Computed values

| Crystal | Case | Method | Remark | Result |
|---|---|---|---|---|
| amorphous Si3N4 surface with 4.3 NH2 nm⁻² and 4.3 NH nm⁻² | reaction Ru(cymene)(chd) → Ru(cymene)* + chd (Ru(cymene)(chd) = (1,3-cyclohexadiene)(p-cymene)ruthenium), 1.16 nm² of surface per supercell | optB88-vdW//r2SCAN+rVV10 | not checked against measurements; its edge-sharing tetrahedra may be unusually reactive; one patch of a glass that a learned potential made; the slab has a lower form | E(adsorbed products) − E(separated reactants) 1.50 eV; reaction energy from the separated reactants to the separated products 2.07 eV; energy of the separated products relative to the separated reactants, with surface annealing 1.25 eV; desorption energy of the gaseous by-product 0.57 eV |
| Ru(0001) (clean surface) | reaction AlMe3 → AlCH3* + CH3* + CH3* (in which further bonds part too; AlMe3 = trimethylaluminium), 1.01 nm² of surface per supercell | optB88-vdW//r2SCAN+rVV10 | not checked against measurements; other bonds change too | reaction energy from the separated reactants to the adsorbed products, with the surface annealed -2.66 eV |
| bond-breaking step C2H4* → CH2CH* + hydrogen adatom on iridium (111) with a preadsorbed CH density of 7.8 nm⁻² | slab area 1.03 × 10⁻¹⁴ cm² per cell | r2SCAN+rVV10//rev-vdW-DF2 | not checked against measurements | ΔE_rxn (species adsorbed separately) -0.04 eV |
| methyl-functionalized amorphous SiO2 (model of SiOCH) with 2.8 Si-CH3/nm² and 1.4 OH/nm² | reaction O-H* + Ru(EtCp)(NC4H4) → O-Ru(EtCp)* + pyrrole (Ru(EtCp)(NC4H4) = (ethylcyclopentadienyl)(pyrrolyl)ruthenium), 1.45 nm² of surface per supercell | optB88-vdW//r2SCAN+rVV10 | not checked against measurements; one patch of a glass that a learned potential made; the slab may have a lower form | E(adsorbed products) − E(separated reactants) -0.57 eV; reaction energy from the separated reactants to the separated products 0.75 eV; desorption energy of the gaseous by-product 1.32 eV |
| the reaction Mo(cyclo[CCHCHCHCH])(Cp)* → Mo(Cp)* + cyclo[CCHCHCHCH]* on Mo(321) | - | optB88-vdW//rev-vdW-DF2 | this method puts whole depositions too far uphill | ΔE_rxn (species adsorbed separately) -0.06 eV |
| amorphous Al2O3 with 7.2 OH per nm² | reaction Hf(NO3)4 → Hf(NO3)3* + NO3*, 1.11 nm² cell | HSE06-D3(BJ)//r2SCAN+rVV10 | not checked against measurements; one patch of a glass that a learned potential made; other bonds change too; the slab has a lower form | reaction energy from the separated reactants to the adsorbed products, with the surface annealed -1.78 eV |
| bond scission of adsorbed NBN that gives BN* and N* on rhodium (111) | - | RPBE//rev-vdW-DF2 | not checked against measurements | ΔE_rxn (species adsorbed separately) -0.28 eV |
| bare AlN(10-10) surface | reaction H2O(g) → OH* + H* (dissociative adsorption; OH goes to the Al atom and H to the N atom) at two top atoms that surface each other across a trough (bare Al and bare N), slab model with a 1.23 nm² lateral cell | r2SCAN+rVV10 | not checked against measurements | reaction energy ΔE, separated reactants → product -2.86 eV |